First-principles data

| Crystal | Space group | Case | Functional | Remark | Result | measured |
|---|---|---|---|---|---|---|
| ZrNiAuAl | P-3m1 | (10-10) face, 11.0-Å-thick slab | HISS+SOC | - | DOS within ~0.2 eV of E$_F$ 0.405 states/eV per atom | - |
| Hf$_4$C$_3$ | R-3m | (11-20) face, 4.9-Å-thick slab | hybrid DFT (HSE06) | - | DOS within ~0.2 eV of E$_F$ 0.426 states/eV per atom | - |
| ZrAg$_2$ | I4/mmm | (100) face, 5.3-Å-thick slab | hybrid DFT (HSE06) | doubtful | DOS within ~0.2 eV of E$_F$ 0.462 states/eV per atom | - |
| CoPt$_2$Cu | I4/mmm | (100) face, 7.6-Å-thick slab | DFT (PBEsol) | - | DOS within ~0.2 eV of E$_F$ 1.396 states/eV per atom; DOS spin polarization near E$_F$ -60.78 %; maximum local spin moment 2.012 μB | - |
| FePt2 | I4/mmm | (110) surface, 9.6 Å film | hybrid DFT (HSE06) | - | DOS within ~0.2 eV of E$_F$ 0.325 states/eV per atom; DOS spin polarization near E$_F$ -19.66 %; maximum local spin moment 3.657 μB | - |
| Sc$_6$Sn$_2$O | Fm-3m | (111) face, 15.3-Å-thick slab | DFT (r2SCAN) | - | DOS within ~0.2 eV of E$_F$ 1.248 states/eV per atom | - |
| Fe$_2$CoPt$_3$ | Cmmm | (010) face, 11.4-Å-thick slab | DFT (r2SCAN) | - | DOS within ~0.2 eV of E$_F$ 0.632 states/eV per atom; DOS spin polarization near E$_F$ -52.29 %; maximum local spin moment 3.420 μB | - |
| Ir$_3$PtAl$_4$ | P4/mmm | (110) face, 6.2-Å-thick slab | MS-PBEl | - | DOS within ~0.2 eV of E$_F$ 0.627 states/eV per atom | - |
| monteponite (CdO) | - | (001) face, 16.5-Å-thick slab | DFT (PBEsol) | - | DOS within ~0.2 eV of E$_F$ 0.224 states/eV per atom | - |
| Ca$_2$AgIn | - | film, in (100) orientation,, ~10 Å thick ({110} of the parent cubic lattice), outermost Ca replaced by Sr | AM05 | doubtful | DOS within ~0.2 eV of E$_F$ 0.657 states/eV per atom | - |
| Er | P6$_3$/mmc | - | LDA+U | - | DOS within ~0.2 eV of E$_F$ 1.861 states/eV per atom; mean carrier speed at the Fermi energy 1.584 10⁵ m/s; DOS spin polarization near E$_F$ -55.68 %; maximum local spin moment 2.063 μB | ordered moment = 9 μB (hcp, for Er, neutron diffraction) |
| NbMo | Fd-3m | (111) surface, 11.1 Å film | HISS | doubtful | DOS within ~0.2 eV of E$_F$ 0.635 states/eV per atom | - |
| PuPt | Cmcm | - | DFT-LDA | - | DOS within ~0.2 eV of E$_F$ 3.839 states/eV per atom; mean carrier speed at the Fermi energy 0.961 10⁵ m/s; DOS spin polarization near E$_F$ 86.83 %; maximum local spin moment 4.762 μB | - |
| W4Mo4Cr | Fmmm | (110) surface, 8.0 Å film | hybrid DFT (HSE06) | - | DOS within ~0.2 eV of E$_F$ 0.672 states/eV per atom | - |
| Mn2Fe4Ni | R-3m | (10-11) surface, 10.5 Å film | DFT (PBEsol) | doubtful | DOS within ~0.2 eV of E$_F$ 1.333 states/eV per atom; DOS spin polarization near E$_F$ -4.52 %; maximum local spin moment 2.947 μB | - |
| BaMgAgGe$_2$ | I-4m2 | (100) face, 4.5-Å-thick slab | DFT (r2SCAN) | doubtful | DOS within ~0.2 eV of E$_F$ 0.415 states/eV per atom | - |
| Zr3In | P63/mmc | (10-10) surface, 10.8 Å film | HSEsol | - | DOS within ~0.2 eV of E$_F$ 0.735 states/eV per atom | - |
| Cr$_2$As | P4/nmm | (001) face, 18.7-Å-thick slab | DFT (PBEsol) | doubtful | DOS within ~0.2 eV of E$_F$ 0.671 states/eV per atom; DOS spin polarization near E$_F$ -14.27 %; maximum local spin moment 1.899 μB | - |
| Sc$_8$Ta | I4/mmm | (001) face, 6.7-Å-thick slab | DFT (PBEsol) | - | DOS within ~0.2 eV of E$_F$ 2.035 states/eV per atom | - |
| CuMoO$_4$-III | P-1 | (001) face, 17.4-Å-thick slab | DFT (PBEsol) | not the ground state | DOS within ~0.2 eV of E$_F$ 0.257 states/eV per atom; DOS spin polarization near E$_F$ -20.33 % | - |
| Ra2SrPtO6 | Fm-3m | - | DFT (r2SCAN) | - | DOS within ~0.2 eV of E$_F$ 1.035 states/eV per atom | - |
| CoCu$_5$Al | I4mm | (100) face, 3.9-Å-thick slab | DFT (r2SCAN) | - | DOS within ~0.2 eV of E$_F$ 0.458 states/eV per atom; DOS spin polarization near E$_F$ -27.58 %; maximum local spin moment 2.074 μB | - |
| MoPt$_4$ | I4/m | (100) face, 15.5-Å-thick slab | GAM | - | DOS within ~0.2 eV of E$_F$ 0.818 states/eV per atom | - |
| Y$_2$ZnAl | P4/mmm | (110) face, 10.0-Å-thick slab | HSE12+SOC | - | DOS within ~0.2 eV of E$_F$ 0.590 states/eV per atom | - |